Simulation summary

Calculations on a Ge atom (bonded to 4 Cl) of intact adsorbed GeCl4 on 0.25 ML O(hcp)/Ru(0001)-(2×2) (at a coverage of 0.99/nm²) with r2SCAN ΔSCF on r2SCAN+rVV10 geometries (remark: not checked against measurements; a 3p hole stands in for the 3d one; at best metastable, as a reacted form is lower) yield a Ge 3d5/2 BE shift from Ge with 4 bonded Cl neighbors in GeCl4 vapor (WF of the adsorbate-free surface added) of -2.80 eV, a germanium 3d5/2 chemical shift (initial-state part, relative to germanium bonded to 4 Cl in GeCl4 vapour, after adding the work function of the surface without adsorbates) of 0.47 eV and a final-state (FS) term of the Ge 3d5/2 CLS (ref. Ge bound to 4 Cl in GeCl4 gas, adsorbate-free surface WF added) of -3.27 eV.
With RPBE ΔSCF on r2SCAN+rVV10 geometries, we obtain for a Ge atom (bonded to 2 Cl, and to 3 Cu of the surface) of intact adsorbed GeCl2 on bare Cu(111) slab (at a coverage of 1.14/nm²) (remark: not checked against measurements; a 3p hole stands in for the 3d one; at best metastable, as a reacted form is lower) a Ge 3d5/2 BE shift from Ge with 2 bonded Cl neighbors in GeCl2 vapor (WF of the adsorbate-free surface added) of -3.94 eV.